According to r2SCAN+rVV10, the reaction Ga-O + H2O → Ga-OH + H-O of one molecule with one Ga-O bond in amorphous-phase Ga$_{2}$O$_{3}$ (at one 1.82 Å bond picked as typical, with the attacked Ga bonded to 4 O, and the leaving O to 3 Ga at angles of 119° and 133° to the bond, in the product) (remark: a learned potential made the glass; other bonds change too; the attacked bond doesn't fully break) has a QTAIM charge of the attacked Ga center of 1.98 e, a net atomic charge of the leaving O from Bader analysis of -1.31 e, a Bader effective charge of the O atom originating from the molecule of -1.31 e and a transferred-H Bader charge of 0.65 e.
According to HSE06 + Boltzmann transport with a constant mean free path, rutile OsO$_{2}$ (r2SCAN structure) (remark: the same calculation in r2SCAN missed its lab check; a component's sign depends on the scattering that is assumed) has a 295 K ordinary Hall coeff. (low field, B along a, − for electrons, + for holes) of 8.21 ×10⁻¹⁰ m³/C, a low-field ordinary Hall coeff. (295 K, B ∥ c, n-type negative) of -1.41 ×10⁻¹⁰ m³/C and a direction-averaged ordinary low-field Hall coefficient R$_{H}$ at 295 K (negative for electrons) of 5.00 ×10⁻¹⁰ m³/C.
At the B2GP-PLYP-D3(BJ)//ωB97X-D3(BJ) level, the gas-phase dissociative ionization e⁻ + TMDSO → (CH3)2SiHOSiH(CH2)CH3 + H⁺ + 2 e⁻ (parent molecule: 1,1,3,3-tetramethyldisiloxane) (remark: not checked against measurements) shows a thermochemical reaction threshold ΔE(0 K) of 17.80 eV.
At the RPBE level, GB diffusion of Sb in the Σ5 (310)[001] symmetric tilt GB of fcc Cu (remark: the same calculation in r2SCAN missed its lab check) shows a segregation energy referenced to the solute's lowest-energy site in bulk Cu (negative values favor segregation) of -0.83 eV.